compound  symmetry  case  functional  ionization energy [eV]  experiment
UFe4P12  Im-3  (110) surface, ending in half a plane of P over Fe2P2, from the bulk band edges  r2SCAN meta-GGA  5.01  -
B8 BaO  -  (10-10) facet, terminated by Ba over 2 O, from the bulk band edges  r2SCAN meta-GGA  1.83  BaO (Fm-3m): ionisation energy = 5 eV (photoemission threshold)
quartz-type GaPO4  -  (01-12) facet, terminated by O over O, from the bulk band edges  HSE06 hybrid DFT  9.29  -
LaTaON2  Fmmm  (001) facet, terminated by LaN over TaON, from the bulk band edges  r2SCAN meta-GGA  2.77  -
Ca3Si2O7  P21/c  (10-1) surface, ending in O over O, Ca and SiO, from the bulk band edges  r2SCAN meta-GGA  6.78  -
ordered Mg0.25Cd0.75O  P-43m  (210) facet, terminated by a half layer of MgCd over O, from the bulk band edges  HSE06 hybrid DFT  6.24  -
Ge3O4  Pbam  (110) facet, terminated by Ge over O, from the bulk band edges  r2SCAN meta-GGA  5.28  -
CuAuGa2O4  P-6m2  (10-10) facet, terminated by CuO2 over 2 Ga, from the bulk band edges  HSE06 hybrid DFT  5.52  -
ordered Mg0.25Hg0.75Se  I-42m  (101) facet, terminated by a half layer of Hg over Se and Hg, from the bulk band edges  HSE06 hybrid DFT  6.45  -
CaCl2·6H2O  P321  (10-11) surface, ending in H over H, O and H, from the bulk band edges  r2SCAN+rVV10  7.01  -
HfSi2O6  C2/c  (11-1) facet, terminated by O over Si, from the bulk band edges  r2SCAN meta-GGA  8.72  -
ordered Ba0.25Sr0.25Ca0.5Te  P2/m  (10-1) facet, terminated by Te over SrCa, from the bulk band edges  HSE06 hybrid DFT  4.96  -